Simulation summary

GaB₆As (No. 5), neutral As on the Ga site (AsGa) (site 1 of 2), 32-atom host supercell | DFT-r2SCAN | maximum host-atom displacement Δr_max: 0.516 angstrom
Pt5InPb (P4/mmm), neutral In-on-Pt antisite (12-fold site), 28-atom cell, from the pure elements | DFT-PBE | E_f: -0.18 eV
SnPtS2Se2 (Pm), sheet, 1 layer | rev-vdW-DF2 (remark: doubtful) | VBM depth below vacuum: 5.59 eV
Zn₄Cd₆S₆TeSe₃ (No. 1) | HSEsol (remark: doubtful: it includes the strain energy of another functional's geometry) | enthalpy of mixing ΔH_mix from the Cm end members Cd₃Zn₂S₃Se₂ and Cd₃Zn₂S₃Te₂: 0.331 meV/atom